DFT (PBE) predicts that aluminum at the cadmium position in MgCdZn3O5 (R3m) (1 out of 4) has a theoretical width of the largest electronic gap close to E_F of 0.537 eV and a theoretical HOMO-LUMO energy gap ΔE_HL of 0.000 eV.

DFT (PBE) predicts that a sheet of ZrTiSe4 has a lattice parameter a of 3.658 angstrom, a lattice parameter b of 6.347 angstrom, a ⟨d_NN⟩ of 2.606 angstrom, a vertical distance between the top and bottom atoms of 3.201 angstrom and a mean Zr–neighbor distance (6 nearest neighbors) of 2.682 angstrom.

r2SCANh+D4 gives InGaPAs (Cm) a theoretical width of the largest electronic gap close to E_F of 1.053 eV and a theoretical HOMO-LUMO energy gap ΔE_HL of 1.053 eV.

PBE+D3 gives phosphorus at the selenium position (next to 1 Bi and 2 Sb) in BiSbSe2Te (P2/m) (doped with 12.5% phosphorus) a theoretical HOMO-LUMO energy gap ΔE_HL of 0.000 eV.

DFT (PBEsol) gives the (11-20) facet of CuPt-ordered InGaSb2 (R3m) (film thickness 4.5 Å) a ⟨d_NN⟩ of 2.657 angstrom, a geometric slab thickness excluding atomic radii of 3.033 angstrom and a minimum atomic pair distance r_min of 2.604 angstrom.

PET-MAD-S 1.6 (machine-learned potential) gives the (11-20) surface of Hg2SeTe (R3m) (9.0 Å film) a γ_surf of 0.17 J/m².

PW91 gives a (010)-oriented slab of WMoSi4 (approximately 8 Å in thickness, {001}-oriented with respect to the parent tetragonal axes) (remark: doubtful) a mean density of states in a window of roughly ±0.2 eV centred on E_F of 0.473 states/eV per atom.

DFT (PBEsol) gives the (11-20) facet of wurtzite tin monocarbide (hydrogen-terminated film, 7.1 Å thick) a slab thickness between the outermost non-H nuclei of 5.319 angstrom and a shortest distance between non-H atoms of 2.156 angstrom.

AM05 predicts that rhombohedral cadmium metastannate has an average volume per atom of 13.2 Å³ per atom.

DFT-LDA predicts that Ge4S2SeTe (Pm) (remark: doubtful: it includes the strain energy of another functional's geometry) has an E_f of -0.21 eV atom⁻¹.

PBE+U predicts that CdCo2Sb2P6O24 (R-3) has a hole effective mass m_h* harmonically averaged over directions of 4.184 m_0 and a largest single-site spin moment (m_max) of 3.118 μB.

rev-vdW-DF2 gives a two-dimensional structure of TaNbCS2 a work function Φ of 5.78 eV.

PET-OMat-S (machine-learned potential) gives Ni8Ag2Cu2SnSb3 (I4/mmm) an E_f of -0.05 eV atom⁻¹.

HSE06@PBE gives a neutral vacancy on the sulfur sublattice (site 3 of 7) in Hf2Pt2S7Se (P1) (24-atom supercell) a theoretical width of the largest electronic gap close to E_F of 1.163 eV and a theoretical HOMO-LUMO energy gap ΔE_HL of 1.163 eV.

vdW-DF-cx gives vanadium at the tantalum position in TaIrO4 (Pmn21) (1 out of 4) a mean density of states in a window of roughly ±0.4 eV centred on E_F of 0.362 states/eV per atom, a spin polarization near the Fermi level of 20.17 %, a total magnetization of the cell of 1.61 μB and a largest single-site spin moment (m_max) of 1.616 μB.

PET-OMat-S (machine-learned potential) predicts that KFe2As2 (I4/mmm) has an E_f of -0.29 eV atom⁻¹.

DFT (PBEsol) predicts that the (0 0 1) facet of tungsten digermanide (I4/mmm) (film thickness 16.6 Å) has a theoretical band gap E_g of 0.00 eV.

DFT-LDA predicts that the (10-10) surface of 2H-SiC (P63mc) (10.7 Å film, hydrogen-capped) has a conduction band minimum below the vacuum level of 2.50 eV.

rVV10 gives a two-dimensional structure of ZrPtSb2Br2 (Pm) (number of layers: 2) (remark: doubtful: the cells may differ in a second way, such as a distortion that only some of them made, so their differences needn't come from the stated change) an energy of cleavage of 0.00 J/m².

DFT (PBE) gives vanadium at the tin position in SnSi2Ge3 (P3m1) (1 out of 4) (remark: doubtful) an energy of substitution of 1.35 eV.

SCAN gives the (0 1 0) facet of In3PAsSb (Cm) (film thickness 8.9 Å) a conduction band minimum below the vacuum level of 3.91 eV.

rSCAN predicts that β-trisilicon tetranitride (P63/m) has a theoretical width of the largest electronic gap close to E_F of 4.895 eV and a theoretical HOMO-LUMO energy gap ΔE_HL of 4.895 eV. Measurements on Si3N4 (amorphous) find a band gap of 5.0 eV (stoichiometric).

r2SCAN meta-GGA gives a sheet of MoSeTe (P-3m1) (1 layer) (remark: doubtful) a conduction band minimum below the vacuum level of 3.39 eV.

HSE06@PBE gives the (1 0 0) facet of beta-gallia (film thickness 11.9 Å) an ionization potential (IP) of 8.39 eV.